1. BaZnGa2Al (I-4m2), -2% uniaxial strain along [001]: hybrid DFT (HSE06) (remark: without LO-TO splitting) highest Γ-point phonon frequency 254 cm-1